Computed values

| Crystal | System | Method | Remark | Result |
|---|---|---|---|---|
| a-In–Ga–Zn–O with cation ratio In:Ga:Zn = 5:1:6 | Zn atom (bonded to 4 O at 1.94 to 2.05 Å), undefected host, quenched structure no. 7 | LAK on r2SCAN geometries | such values missed their lab check; a learned potential made the glass | ⁶⁷Zn NQCC (C_Q) 30.0 MHz |
| amorphous indium-zinc oxide (1:3 In:Zn) | Zn atom (bonded to 4 O; 3.00 Å from the defect) at interstitial H (charge +1; as a hydroxyl; nearest metals Zn at 2.4 Å, Zn at 2.4 Å, Zn at 2.5 Å, Zn at 2.5 Å and In at 3.0 Å) | LAK on r2SCAN geometries | such values missed their lab check; a learned potential made the glass; includes a lasting rearrangement of the glass; the sign means little, as η is near 1 | ⁶⁷Zn NQCC (C_Q) 25.4 MHz |
| amorphous Ga-Zn oxide (Ga:Zn = 2:1) | Zn atom (neighbours O at 1.96, 2.00 and 2.14 Å; H at 1.63 Å; nearest metal Ga at 2.86 Å; 1.63 Å from the defect) at an O vacancy holding one H (charge +1; as H on metal; the missing O was bonded to 2 Ga and 2 Zn; nearest metals Zn at 1.9 Å, Ga at 1.9 Å, Zn at 2.4 Å, Ga at 2.4 Å and Zn at 3.4 Å) | HSE06 on r2SCAN geometries | such values missed their lab check; a learned potential made the glass | ⁶⁷Zn NQCC (C_Q) 24.3 MHz; quadrupolar asymmetry 0.36 |
| amorphous Ga-Zn oxide (Ga:Zn = 1:5) | Zn atom (bonded to 5 O; 3.54 Å from the defect) at interstitial H (charge +1; as a hydroxyl; nearest metals Zn at 2.4 Å, Zn at 2.5 Å, Zn at 2.5 Å, Zn at 2.6 Å and Zn at 2.8 Å) | LAK on r2SCAN geometries | such values missed their lab check; a learned potential made the glass; includes a lasting rearrangement of the glass; the sign means little, as η is near 1 | ⁶⁷Zn NQCC (C_Q) 14.9 MHz |
| a-In–Ga–Zn–O with cation ratio In:Ga:Zn = 2:1:3 | Zn atom (bonded to 4 O; to 5 O without the defect; 2.10 Å from the defect) at an O vacancy (charge +2; the missing O was bonded to 1 In, 1 Ga and 2 Zn; nearest metals Zn at 2.1 Å, Zn at 2.3 Å, In at 2.4 Å, Ga at 2.4 Å and Zn at 3.3 Å) | HSE06 on r2SCAN geometries | such values missed their lab check; a learned potential made the glass | ⁶⁷Zn NQCC (C_Q) 25.3 MHz |
| amorphous indium-zinc oxide (1:2 In:Zn) | Zn atom (bonded to 5 O at 1.90 to 2.44 Å), undefected host, quenched structure no. 7 | r2SCAN with semicore states | such values missed their lab check; a learned potential made the glass | ⁶⁷Zn NQCC (C_Q) -14.4 MHz |
| a-In–Ga–Zn–O with cation ratio In:Ga:Zn = 1:3:6 | Zn atom (bonded to 3 O; 3.82 Å from the defect) at an O vacancy (charge +2; the missing O was bonded to 1 In, 1 Ga and 2 Zn; nearest metals Ga at 2.2 Å, Zn at 2.2 Å, Zn at 2.3 Å, In at 2.5 Å and Zn at 2.9 Å) | LAK on r2SCAN geometries | such values missed their lab check; a learned potential made the glass | ⁶⁷Zn NQCC (C_Q) 60.0 MHz |
| amorphous indium-zinc oxide (1:1 In:Zn) | Zn atom (neighbours O at 1.91, 1.96 and 2.07 Å; H at 1.60 Å; nearest metal Zn at 2.82 Å; 1.6 Å from the defect) at an O vacancy with one H 2.3 Å away (charge -1; as H on metal; the missing O was bonded to 1 In and 3 Zn; the metals nearest to the vacant site are In at 1.5 Å, Zn at 1.7 Å, Zn at 1.9 Å, Zn at 2.4 Å and Zn at 3.4 Å) | HSE06 on r2SCAN geometries | such values missed their lab check; a learned potential made the glass; it may ionize in a larger cell; metals trap two of the electrons, and in HSE06 such forms are almost never as stable as charge +1; the sign means little, as η is near 1 | ⁶⁷Zn NQCC (C_Q) 23.4 MHz; quadrupolar asymmetry 0.93 |
| amorphous indium-zinc oxide (5:1 In:Zn) | Zn atom (with a share of the trapped electrons; neighbours O at 1.94, 1.97 and 2.01 Å; nearest metal In at 2.88 Å; 4.53 Å from the defect) at interstitial H (charge -1; as a hydroxyl; nearest metals Zn at 2.5 Å, In at 2.7 Å, In at 2.9 Å, In at 2.9 Å and In at 3.1 Å) | LAK on r2SCAN geometries | such values missed their lab check; a learned potential made the glass; it may ionize in a larger cell; metals trap two of the electrons, and in HSE06 such forms are almost never as stable as charge +1; includes a lasting rearrangement of the glass; the sign means little, as η is near 1 | ⁶⁷Zn NQCC (C_Q) -22.5 MHz; quadrupolar asymmetry 0.97 |
| amorphous In-Ga-Zn oxide (In:Ga:Zn = 4:1:1) | Zn atom (neighbours O at 1.89, 2.00, 2.02 and 2.06 Å; nearest metal In at 2.98 Å; 3.1 Å from the defect) at an O vacancy (charge +2; the missing O was bonded to 2 In and 1 Ga; nearest metals In at 2.0 Å, Ga at 2.1 Å, In at 2.7 Å, Zn at 3.1 Å and Ga at 3.1 Å) | LAK on r2SCAN geometries | such values missed their lab check; a learned potential made the glass | ⁶⁷Zn NQCC (C_Q) 31.4 MHz; quadrupolar asymmetry 0.30 |
| amorphous gallium-zinc oxide (1:1 Ga:Zn) | Zn atom (bonded to 4 O; 3.90 Å from the defect) (the lower in coupling of 2 such) at an O vacancy (charge 0; the missing O was bonded to 1 Ga and 3 Zn; nearest metals Zn at 1.4 Å, Zn at 1.8 Å, Zn at 2.1 Å, Ga at 2.2 Å and Ga at 3.5 Å) | HSE06 on r2SCAN geometries | such values missed their lab check; a learned potential made the glass | ⁶⁷Zn NQCC (C_Q) 23.3 MHz |
| amorphous indium-zinc oxide (1:5 In:Zn) | Zn atom (bonded to 4 O; 2.90 Å from the defect) at interstitial H (charge +1; as a hydroxyl; nearest metals Zn at 2.3 Å, Zn at 2.4 Å, In at 2.5 Å, In at 2.7 Å and Zn at 2.9 Å) | LAK on r2SCAN geometries | such values missed their lab check; a learned potential made the glass | ⁶⁷Zn NQCC (C_Q) -20.6 MHz |
| a-In–Ga–Zn–O with cation ratio In:Ga:Zn = 1:1:2 | Zn atom (bonded to 4 O; 3.38 Å from the defect) at an O vacancy holding one H (charge +1; as H on metal; the missing O was bonded to 1 Ga and 2 Zn; nearest metals Ga at 1.9 Å, Zn at 1.9 Å, Zn at 2.5 Å, Ga at 3.3 Å and Zn at 3.4 Å) | HSE06 on r2SCAN geometries | such values missed their lab check; a learned potential made the glass | ⁶⁷Zn NQCC (C_Q) 33.6 MHz |
| a-In–Ga–Zn–O with cation ratio In:Ga:Zn = 2:1:2 | Zn atom (bonded to 4 O; 3.80 Å from the defect) at an O vacancy (charge 0; the missing O was bonded to 2 Ga and 1 Zn; nearest metals Ga at 1.3 Å, Zn at 1.9 Å, Ga at 2.7 Å, Zn at 2.8 Å and In at 3.4 Å) | r2SCAN meta-GGA | such values missed their lab check; a learned potential made the glass; includes a lasting rearrangement of the glass | ⁶⁷Zn NQCC (C_Q) 28.3 MHz; quadrupolar asymmetry 0.76 |
| a-In–Ga–Zn–O with cation ratio In:Ga:Zn = 1:4:1 | Zn atom (bonded to 4 O at 1.88 to 2.09 Å), undefected host, quenched structure no. 4 | LAK on r2SCAN geometries | such values missed their lab check; a learned potential made the glass | ⁶⁷Zn NQCC (C_Q) -25.0 MHz |
| amorphous indium-zinc oxide (2:1 In:Zn) | Zn atom (bonded to 4 O at 1.91 to 2.06 Å) (the higher in coupling of 2 such), undefected host, quenched structure no. 5 | LAK on r2SCAN geometries | such values missed their lab check; a learned potential made the glass | ⁶⁷Zn NQCC (C_Q) 41.1 MHz |
| amorphous gallium-zinc oxide (1:2 Ga:Zn) | Zn atom (bonded to 4 O; 3.68 Å from the defect) at an O vacancy (charge 0; the missing O was bonded to 2 Ga and 1 Zn; nearest metals Zn at 1.5 Å, Ga at 1.9 Å, Ga at 2.4 Å, Ga at 2.9 Å and Zn at 3.2 Å) | r2SCAN meta-GGA | such values missed their lab check; a learned potential made the glass; includes a lasting rearrangement of the glass | ⁶⁷Zn NQCC (C_Q) 33.4 MHz; quadrupolar asymmetry 0.70 |
| amorphous gallium-zinc oxide (5:1 Ga:Zn) | Zn atom (bonded to 4 O; 3.02 Å from the defect) at interstitial H (charge -1; as a hydroxyl; nearest metals Ga at 2.4 Å, Ga at 2.5 Å, Ga at 2.5 Å, Ga at 2.7 Å and Ga at 2.9 Å) | HSE06 on r2SCAN geometries | such values missed their lab check; a learned potential made the glass; metals trap two of the electrons; includes a lasting rearrangement of the glass | ⁶⁷Zn NQCC (C_Q) -14.3 MHz |
| a-In–Ga–Zn–O with cation ratio In:Ga:Zn = 2:1:1 | Zn atom (bonded to 4 O; 2.26 Å from the defect) at interstitial H (charge -1; as a hydroxyl; nearest metals Ga at 2.2 Å, Zn at 2.3 Å, In at 2.4 Å, In at 3.0 Å and In at 3.0 Å) | HSE06 on r2SCAN geometries | such values missed their lab check; a learned potential made the glass; it may ionize in a larger cell; metals trap two of the electrons, and in HSE06 such forms are almost never as stable as charge +1 | ⁶⁷Zn NQCC (C_Q) 17.0 MHz |
| amorphous In-Ga-Zn oxide (In:Ga:Zn = 1:1:4) | Zn atom (bonded to 4 O; 3.20 Å from the defect) at interstitial H (charge +1; as a hydroxyl; nearest metals Zn at 2.3 Å, Ga at 2.6 Å, Ga at 2.7 Å, In at 2.9 Å and Zn at 2.9 Å) | LAK on r2SCAN geometries | such values missed their lab check; a learned potential made the glass | ⁶⁷Zn NQCC (C_Q) -13.8 MHz |